Computed values

Crystal & Symmetry & System & Functional & Remark & Result \\
\hline
YVO4 & I41/amd & Re substituting for Y, 1 in 8 & HSE06 & - & calculated ε(lowest unoccupied) − ε(highest occupied) 2.404 eV; net magnetic moment of the simulation cell (spin only) 4 μ_B; largest atomic spin magnetic moment 1.699 μ_B \\
rhombohedral LiLa$_{2}$FeO$_{6}$ & R$\bar{3}$ & neutral antisite Fe on the Li sublattice (Fe$_{Li}$), 40-atom cell & HSE06 & not the ground state & calculated ε(lowest unoccupied) − ε(highest occupied) 1.206 eV; net magnetic moment of the simulation cell (spin only) 17 μ_B; largest atomic spin magnetic moment 3.300 μ_B \\
TaNbP2 & C2 & neutral P vacancy (site 3 of 4), 36-atom cell & HSE06 & - & calculated ε(lowest unoccupied) − ε(highest occupied) 0.000 eV \\
monoclinic YP$_{5}$ (yttrium pentaphosphide) & P2$_{1}$/m & - & N12 & - & calculated ε(lowest unoccupied) − ε(highest occupied) 0.173 eV \\
Rb2Sb2SSe3 & P1 & P substituting for Se (site 1 of 3), 1 in 12 & DD-RSH-CAM & - & calculated ε(lowest unoccupied) − ε(highest occupied) 1.387 eV; net magnetic moment of the simulation cell (spin only) 1 μ_B; largest atomic spin magnetic moment 0.315 μ_B \\
cubic Ta$_{3}$Al$_{2}$C & P4$_{1}$32 & substitutional Cd on the Al site (Cd$_{Al}$), 1 in 8 & r2SCAN & - & calculated ε(lowest unoccupied) − ε(highest occupied) 0.000 eV \\
monoclinic Cd$_{3}$Zn$_{5}$Te$_{8}$ & Cm & substitutional Sb on the Te site (Sb$_{Te}$) (site 6 of 8), 1 in 24 & HSE06 & - & calculated ε(lowest unoccupied) − ε(highest occupied) 0.000 eV \\
K2CdSn & Cmcm & neutral Sn-on-Cd antisite, 32-atom cell & r2SCAN & doubtful: the moment doesn't fit the electron count, so bands are partly filled on this k-mesh & calculated ε(lowest unoccupied) − ε(highest occupied) 0.000 eV \\
Bi4V2O11 & P-1 & W substituting for V, 1 in 4 & HISS & - & calculated ε(lowest unoccupied) − ε(highest occupied) 3.099 eV; net magnetic moment of the simulation cell (spin only) 1 μ_B \\
monoclinic Pb$_{5}$SnS$_{4}$Se$_{2}$ & Pm & neutral Se vacancy (V$_{Se}$) (next to 6 Pb), 24-atom cell & r²SCAN+SOC & - & calculated ε(lowest unoccupied) − ε(highest occupied) 0.000 eV \\
tetragonal SnSi$_{2}$Ge$_{3}$ & P$\bar{4}$m2 & - & rMS-RPBEl & - & calculated ε(lowest unoccupied) − ε(highest occupied) 0.194 eV \\
Ge₄SSeTe₂ & R3m & neutral oxygen interstitial defect (Oᵢ), cell size N_atoms = 32 & HISS & doubtful: the cells may differ in a second way, such as a distortion that only some of them made, so their differences needn't come from the stated change & calculated ε(lowest unoccupied) − ε(highest occupied) 0.169 eV \\
triclinic In$_{5}$GaSe$_{3}$S$_{3}$ & P1 & neutral antisite Se on the S sublattice (Se$_{S}$) (site 3 of 3), 36-atom cell & rVV10 & - & calculated ε(lowest unoccupied) − ε(highest occupied) 0.159 eV \\
triclinic MgSnSb & P1 & neutral antisite Mg on the Sn sublattice (Mg$_{Sn}$) (site 2 of 2), 24-atom cell & r2SCAN & - & calculated ε(lowest unoccupied) − ε(highest occupied) 0.000 eV \\
monoclinic YSc$_{6}$InN$_{8}$ & C2/m & substitutional Si on the N site (Si$_{N}$) (next to 4 Sc and 2 Y), 1 in 16 & HSE06 & doubtful: a missing or small moment may come from starting with too little spin, or none & calculated ε(lowest unoccupied) − ε(highest occupied) 0.000 eV \\
tetragonal In$_{5}$Ga$_{2}$N$_{7}$ & I$\bar{4}$m2 & substitutional As on the N site (As$_{N}$) (site 1 of 4), 14.3% As & r²SCAN+rVV10 & - & calculated ε(lowest unoccupied) − ε(highest occupied) 0.000 eV \\
tetragonal BaCu$_{2}$O$_{2}$ & I4$_{1}$/amd & substitutional Na on the Ba site (Na$_{Ba}$), 1 in 6 & HSE06 & - & calculated ε(lowest unoccupied) − ε(highest occupied) 0.000 eV \\
monoclinic Ga$_{6}$AlAs$_{4}$Sb$_{3}$ & Cm & neutral antisite Ga on the As sublattice (Ga$_{As}$) (site 1 of 4), 42-atom cell & HSE06 & doubtful: the moment doesn't fit the electron count, so bands are partly filled on this k-mesh & calculated ε(lowest unoccupied) − ε(highest occupied) 0.000 eV; net magnetic moment of the simulation cell (spin only) 0.541 μ_B; largest atomic spin magnetic moment 0.040 μ_B \\
MgMn5O8 & I-4m2 & Re substituting for Mn (site 1 of 2), 1 in 10 & SCAN & not the ground state & calculated ε(lowest unoccupied) − ε(highest occupied) 0.000 eV \\
triclinic In$_{3}$Ga$_{4}$As$_{2}$Sb$_{5}$ & P1 & neutral Sb vacancy (V$_{Sb}$) (site 3 of 5), 28-atom cell & HSE06 & - & calculated ε(lowest unoccupied) − ε(highest occupied) 0.000 eV \\
Mg2ZnS3 & Cc & Bi substituting for Mg (site 2 of 2), 1 in 12 & PBEsol & - & calculated ε(lowest unoccupied) − ε(highest occupied) 0.316 eV \\
tetragonal PtPd$_{12}$Sn$_{3}$ & P4/mmm & substitutional Cu on the Pd site (Cu$_{Pd}$) (site 2 of 5), 1 in 24 & LDA & - & calculated ε(lowest unoccupied) − ε(highest occupied) 0.000 eV \\
orthorhombic Ba$_{2}$Ti$_{13}$O$_{22}$ & Cmce & substitutional S on the O site (S$_{O}$) (site 5 of 7), 1 in 44 & PBEsol & - & calculated ε(lowest unoccupied) − ε(highest occupied) 0.000 eV \\
orthorhombic In$_{4}$N$_{2}$PAs & Pmm2 & substitutional Sn on the P site (Sn$_{P}$), 1 in 4 & PBEsol & - & calculated ε(lowest unoccupied) − ε(highest occupied) 0.000 eV \\